Simulation summary

## trigonal HgSnS (P3m1, #156)
DFT-PBEsol results
remark: doubtful: it relaxed to a cell whose proportions differ from the given one's by over 8%
shear modulus (Hill average): 10.78 GPa
Young's modulus (Hill average): 28.60 GPa
elastic constant C11: 45.05 GPa
elastic constant C12: 11.81 GPa
elastic constant C13: 24.74 GPa
elastic constant C33: 35.80 GPa

## monoclinic Tl4Cr2F2I3Cl3 (C2, #5)
SevenNet-l3i5 (machine-learned potential) results
shear modulus (Hill average): 5.56 GPa
Young's modulus (Hill average): 14.69 GPa
highest zone-centre vibration of the computed cell: 435.0 cm⁻¹
energy of mixing from Tl2CrFCl3 and Tl2CrFI3 in the Immm structure: 0.371 meV/atom
Poisson's ratio (Hill average): 0.320
longitudinal speed of sound in a polycrystal: 1.926 km/s

## tetragonal Cu2MnSiS4 (I-42m, #121)
PET-OMat-S (machine-learned potential) results
shear modulus (Hill average): 32.76 GPa
Young's modulus (Hill average): 86.46 GPa
elastic constant C11: 108.9 GPa
elastic constant C12: 72.73 GPa
elastic constant C13: 61.85 GPa
elastic constant C33: 108.2 GPa

## rhombohedral AuCuSn2 (R-3, #148)
PET-MAD-S 1.6 (machine-learned potential) results
shear modulus (Hill average): 24.14 GPa
Young's modulus (Hill average): 65.97 GPa
elastic constant C11: 107.5 GPa
elastic constant C12: 77.27 GPa
elastic constant C13: 55.75 GPa
elastic constant C33: 149.7 GPa

## rhombohedral GeSbSe3 (R-3, #148)
rev-vdW-DF2 results
shear modulus (Hill average): 15.70 GPa
Young's modulus (Hill average): 39.90 GPa
elastic constant C11: 73.55 GPa
elastic constant C12: 25.67 GPa
elastic constant C13: 14.98 GPa
elastic constant C33: 30.97 GPa

## trigonal Fe2Co3Pd (P3m1, #156)
EAM (force field) results
shear modulus (Hill average): 47.90 GPa
Young's modulus (Hill average): 130.4 GPa
elastic constant C11: 222.2 GPa
elastic constant C12: 149.5 GPa
elastic constant C13: 98.49 GPa
elastic constant C33: 270.0 GPa

## hexagonal Nb4CuGaC2 (P-6m2, #187)
MACE-MPA-0 (machine-learned potential) results
shear modulus (Hill average): 62.69 GPa
Young's modulus (Hill average): 165.5 GPa
elastic constant C11: 238.2 GPa
elastic constant C12: 115.4 GPa
elastic constant C13: 113.8 GPa
elastic constant C33: 220.1 GPa

## tetragonal NaCuZnSnS4 (I-4, #82)
DFT-r2SCAN results
shear modulus (Hill average): 19.48 GPa
Young's modulus (Hill average): 52.54 GPa
energy of mixing from Na2ZnSnS4 and Cu2ZnSnS4 in the I-42m structure: 29.52 meV/atom
Poisson's ratio (Hill average): 0.349
longitudinal speed of sound in a polycrystal: 4.731 km/s
transverse speed of sound in a polycrystal: 2.280 km/s

## orthorhombic Zr4Ta2NiGe2 (Amm2, #38)
PET-OMat-S (machine-learned potential) results
shear modulus (Hill average): 68.01 GPa
Young's modulus (Hill average): 175.6 GPa
highest zone-centre vibration of the computed cell: 250.4 cm⁻¹
energy of mixing from Zr6NiGe2 and Ta6NiGe2 in the P-62m structure: 74.63 meV/atom
Poisson's ratio (Hill average): 0.291
longitudinal speed of sound in a polycrystal: 4.998 km/s

## tetragonal Mg2Rh5AlB2 (P4/mbm, #127)
PET-OMAD-S (machine-learned potential) results
shear modulus (Hill average): 94.81 GPa
Young's modulus (Hill average): 242.6 GPa
elastic constant C11: 296.5 GPa
elastic constant C12: 123.3 GPa
elastic constant C13: 114.3 GPa
elastic constant C33: 359.3 GPa

## tetragonal RbK2TeH (P4/mmm, #123)
DFT-PBEsol results
shear modulus (Hill average): 11.80 GPa
Young's modulus (Hill average): 28.43 GPa
elastic constant C11: 34.09 GPa
elastic constant C12: 9.65 GPa

## tetragonal Cs2Na2SeTe (P4mm, #99)
DFT-PBEsol results
shear modulus (Hill average): 8.81 GPa
Young's modulus (Hill average): 22.72 GPa
elastic constant C11: 32.55 GPa
elastic constant C12: 6.88 GPa
elastic constant C13: 14.05 GPa
elastic constant C33: 27.02 GPa

## Zr2Si2TeSe (P4mm)
DFT-r2SCAN results
shear modulus (Hill average): 41.97 GPa
Young's modulus (Hill average): 96.51 GPa
elastic constant C11: 209.8 GPa
elastic constant C12: 41.27 GPa
elastic constant C13: 26.57 GPa
elastic constant C33: 22.03 GPa

## triclinic Ta3NbV2N3 (P1, #1)
MACE-MPA-0 (machine-learned potential) results
shear modulus (Hill average): 99.05 GPa
Young's modulus (Hill average): 264.0 GPa
highest zone-centre vibration of the computed cell: 575.6 cm⁻¹
energy of mixing from TaNbN and TaVN in the Cm structure: 11.47 meV/atom
Poisson's ratio (Hill average): 0.332
longitudinal speed of sound in a polycrystal: 5.900 km/s

## monoclinic CdHg4SeSTe3 (Pm, #6)
PET-MAD-S 1.6 (machine-learned potential) results
shear modulus (Hill average): 12.84 GPa
Young's modulus (Hill average): 34.90 GPa
highest zone-centre vibration of the computed cell: 245.1 cm⁻¹
energy of mixing from CdHg4Se2Te3 and CdHg4S2Te3 in the R3m structure: -0.264 meV/atom
Poisson's ratio (Hill average): 0.359
longitudinal speed of sound in a polycrystal: 2.841 km/s

## orthorhombic La2RhSn4 (Amm2, #38)
PET-MAD-S 1.6 (machine-learned potential) results
shear modulus (Hill average): 27.01 GPa
Young's modulus (Hill average): 69.71 GPa
Poisson's ratio (Hill average): 0.290
longitudinal speed of sound in a polycrystal: 3.486 km/s
transverse speed of sound in a polycrystal: 1.895 km/s
elastic Debye temperature: 209.8 K

## monoclinic In7GaTe4Se4 (Pm, #6)
PET-MAD-S 1.6+D3(BJ) (machine-learned potential) results
shear modulus (Hill average): 14.57 GPa
Young's modulus (Hill average): 36.95 GPa
Poisson's ratio (Hill average): 0.268

## orthorhombic Co3Rh2NiAl6 (Immm, #71)
PET-OMat-S (machine-learned potential) results
shear modulus (Hill average): 71.70 GPa
Young's modulus (Hill average): 189.0 GPa
highest zone-centre vibration of the computed cell: 373.5 cm⁻¹
energy of mixing from Rh5NiAl6 and Co5NiAl6 in the Immm structure: 16.39 meV/atom
Poisson's ratio (Hill average): 0.318
longitudinal speed of sound in a polycrystal: 6.311 km/s

## rhombohedral Pt2NiAg (R-3m, #166)
PET-OMat-S (machine-learned potential) results
shear modulus (Hill average): 62.15 GPa
Young's modulus (Hill average): 167.2 GPa
elastic constant C11: 302.8 GPa
elastic constant C12: 141.0 GPa
elastic constant C13: 115.3 GPa
elastic constant C33: 277.9 GPa

## Sc2TaBC (C2)
PET-OMat-S (machine-learned potential) results
shear modulus (Hill average): 78.76 GPa
Young's modulus (Hill average): 192.2 GPa
highest zone-centre vibration of the computed cell: 642.5 cm⁻¹
energy of mixing from Sc2TaC2 and Sc2TaB2 in the C2/c structure: 0.112 meV/atom
Poisson's ratio (Hill average): 0.220
longitudinal speed of sound in a polycrystal: 5.908 km/s

## orthorhombic LuSc3CS3 (Amm2, #38)
PET-OMAD-S (machine-learned potential) results
shear modulus (Hill average): 68.75 GPa
Young's modulus (Hill average): 170.0 GPa
highest zone-centre vibration of the computed cell: 467.3 cm⁻¹
energy of mixing from Sc4CS3 and Lu4CS3 in the Cmmm structure: 8.490 meV/atom
Poisson's ratio (Hill average): 0.237
longitudinal speed of sound in a polycrystal: 6.147 km/s

## rhombohedral Co2Ag2Cu (R3m, #160)
SevenNet-l3i5 (machine-learned potential) results
shear modulus (Hill average): 48.06 GPa
Young's modulus (Hill average): 130.0 GPa
elastic constant C11: 241.2 GPa
elastic constant C12: 123.0 GPa
elastic constant C13: 85.59 GPa
elastic constant C33: 251.0 GPa

## tetragonal Li4Sr4Bi3Sb (I4mm, #107)
PET-MAD-S 1.6 (machine-learned potential) results
shear modulus (Hill average): 25.84 GPa
Young's modulus (Hill average): 60.12 GPa
highest zone-centre vibration of the computed cell: 337.6 cm⁻¹
energy of mixing from LiSrBi and LiSrSb in the P4/nmm structure: 0.865 meV/atom
Poisson's ratio (Hill average): 0.163
longitudinal speed of sound in a polycrystal: 3.450 km/s

## orthorhombic CdZn2Te3 (Cmc2_1, #36)
bond-order (force field) results
shear modulus (Hill average): 21.97 GPa
Young's modulus (Hill average): 57.51 GPa
Poisson's ratio (Hill average): 0.309
longitudinal speed of sound in a polycrystal: 3.671 km/s
transverse speed of sound in a polycrystal: 1.931 km/s
elastic Debye temperature: 208.3 K